5-layer stack of MoS2 in AbA BcB AbA BaB CbC stacking, sites lettered from the bottom, anions in capitals by r²SCAN+rVV10 (remark: not checked against measurements) -> E_CBM(K) − E_vac (top side) -4.383 eV, layer-projected weight of the conduction band minimum (CBM) on layer 1 from the bottom 0.00 %, layer-projected weight of the conduction band minimum (CBM) on layer 2 from the bottom 0.00 %, layer-projected weight of the conduction band minimum (CBM) on layer 3 from the bottom 0.00 %, layer-projected weight of the conduction band minimum (CBM) on layer 4 from the bottom 0.00 %, layer-projected weight of the conduction band minimum (CBM) on layer 5 from the bottom 100 %
5-layer stack of WSe2 in AbA CaC BcB CaC AbA stacking, sites lettered from the bottom, anions in capitals by r²SCAN+rVV10 (remark: not checked against measurements) -> EC − E_vac,top at 0.56 of the Γ→K path -3.874 eV, layer-projected weight of the conduction band minimum (CBM) on layer 1 from the bottom 6 %, layer-projected weight of the conduction band minimum (CBM) on layer 2 from the bottom 23 %, layer-projected weight of the conduction band minimum (CBM) on layer 3 from the bottom 42 %, layer-projected weight of the conduction band minimum (CBM) on layer 4 from the bottom 23 %, layer-projected weight of the conduction band minimum (CBM) on layer 5 from the bottom 6 %
5-layer stack of WS2 in AbA CaC AbA BcB CaC stacking, sites lettered from the bottom, anions in capitals by HSE06 on r²SCAN+rVV10 geometries (remark: not checked against measurements) -> E_CBM(K) − E_vac (top side) -3.949 eV, layer-projected weight of the conduction band minimum (CBM) on layer 1 from the bottom 0.00 %, layer-projected weight of the conduction band minimum (CBM) on layer 2 from the bottom 100 %, layer-projected weight of the conduction band minimum (CBM) on layer 3 from the bottom 0.00 %, layer-projected weight of the conduction band minimum (CBM) on layer 4 from the bottom 0.00 %, layer-projected weight of the conduction band minimum (CBM) on layer 5 from the bottom 0.00 %
5-layer stack of BN in Ab Ba Ab Ba Ab stacking, sites lettered from the bottom, anions in capitals by HSE06 on r²SCAN+rVV10 geometries (remark: not checked against measurements) -> conduction band edge at M with respect to the vacuum level above the slab -1.030 eV, layer-projected weight of the conduction band minimum (CBM) on layer 1 from the bottom 6 %, layer-projected weight of the conduction band minimum (CBM) on layer 2 from the bottom 25 %, layer-projected weight of the conduction band minimum (CBM) on layer 3 from the bottom 36 %, layer-projected weight of the conduction band minimum (CBM) on layer 4 from the bottom 25 %, layer-projected weight of the conduction band minimum (CBM) on layer 5 from the bottom 6 %